Computed values

r2SCAN meta-GGA predicts that the (101) surface of Ba2Sr2Mn2TaSbO11F (space group I41) (remark: may be polar) has a surface energy of 1.0 J/m2.
r2SCAN meta-GGA predicts that the (01-18) surface of Sc2SeS (space group R3m) has a surface energy of 1.0 J/m2.
r2SCAN meta-GGA predicts that the (210) surface of Ta2IrSi (space group P42/n) has a surface energy of 2.5 J/m2.
r2SCAN meta-GGA predicts that kesterite-type CZGS(101) has a surface energy of 0.5 J/m2.
r2SCAN meta-GGA predicts that the (103) Nb$_{10}$V$_{14}$GaSn$_7$H$_2$ surface (space group Pmmm) has a surface energy of 1.9 J/m2.
r2SCAN meta-GGA predicts that the (111) GdTi$_4$Fe$_5$ surface (space group P4/m) has a surface energy of 1.8 J/m2.
r2SCAN meta-GGA gives the (010) Cs$_2$BaTe$_2$O$_8$ surface (space group Cm) a surface energy of 0.4 J/m2.
r2SCAN meta-GGA predicts that the (001) Ca2TiReO6 surface (space group P21/c) has a surface energy of 1.5 J/m2.
r2SCAN meta-GGA gives the (010) MgZnSe$_2$ surface (space group Pna2$_1$) a surface energy of 0.4 J/m2.
r2SCAN meta-GGA gives the (131) Nd$_2$Fe$_3$CoSi$_4$ surface (space group C222) a surface energy of 1.5 J/m2.
r2SCAN meta-GGA gives the (01$\bar{1}$5) BiNbReO$_6$ surface (space group R3) a surface energy of 0.8 J/m2.
r2SCAN+U gives the (11$\bar{2}$0) MnTiO$_3$ surface (space group R3c) a surface energy of 1.3 J/m2.
r2SCAN meta-GGA gives the (2$\bar{1}$$\bar{1}$6) CsMg(BF$_4$)$_3$ surface (space group R$\bar{3}$) a surface energy of 0.1 J/m2.
DFT (PBEsol) gives the (101) LuCoC surface (space group P4$_2$/mmc) a surface energy of 1.9 J/m2.
r2SCAN+rVV10 predicts that the (021) surface of Cd5InSb2As3 (space group Cc) (remark: perhaps lowered by a distortion) has a surface energy of 0.6 J/m2.
r2SCAN meta-GGA gives the (110) HfZn$_3$ surface (space group Cmcm) a surface energy of 1.3 J/m2.
r2SCAN+rVV10 predicts that the (0001) Ca$_2$RuO$_3$(OH)$_3$ surface (space group R3) has a surface energy of 0.7 J/m2.
r2SCAN meta-GGA predicts that the (112) BaHgO$_2$ surface (space group I4/mcm) has a surface energy of 0.4 J/m2.
r2SCAN meta-GGA predicts that the (201) Si$_3$N$_4$ surface (space group Pnma) (remark: may be polar) has a surface energy of 2.3 J/m2. When Si3N4 (phase not stated) is measured, the mean surface energy is 1.8 J/m² (clean powder surface).
r2SCAN meta-GGA gives the (010) FeCo$_2$B surface (space group Pnma) a surface energy of 2.8 J/m2.
r2SCAN+rVV10 gives the (100) KNaHgSn surface (space group P2$_1$/m) a surface energy of 0.3 J/m2.
r2SCAN meta-GGA predicts that the (120) surface of VMnC (space group P21212) has a surface energy of 2.5 J/m2.
r2SCAN meta-GGA predicts that the (10$\bar{1}$1) ZrCo$_3$ surface (space group R$\bar{3}$m) has a surface energy of 2.3 J/m2.
r2SCAN+U predicts that the (01$\bar{1}$8) AlCr$_7$O$_{12}$ surface (space group R$\bar{3}$) has a surface energy of 1.7 J/m2.
r2SCAN meta-GGA predicts that the (101) BeB$_2$O$_4$ surface (space group I$\bar{4}$2d) (remark: may be polar) has a surface energy of 1.7 J/m2.
r2SCAN meta-GGA gives the (011) GeTcO$_4$ surface (space group Pmn2$_1$) (remark: may be polar) a surface energy of 1.5 J/m2.
r2SCAN+rVV10 predicts that the (11$\bar{2}$3) Rb$_3$TlAt$_4$ surface (space group R$\bar{3}$m) has a surface energy of 0.2 J/m2.
r2SCAN+U+rVV10 gives the (10-10) surface of FeMoCl6 (space group P-31m) a surface energy of 0.1 J/m2.
r2SCAN meta-GGA predicts that the (21$\bar{3}$1) Mn$_3$CoSi$_4$ surface (space group R3) has a surface energy of 1.9 J/m2.
r2SCAN meta-GGA gives the (101) OII-HfO$_2$ surface a surface energy of 1.4 J/m2.
r2SCAN meta-GGA predicts that the (10$\bar{1}$0) VCrAl surface (space group P$\bar{3}$m1) has a surface energy of 2.2 J/m2.
r2SCAN+U gives the (011) MnFeF$_5$ surface (space group Pnma) (remark: perhaps lowered by a distortion) a surface energy of 0.5 J/m2.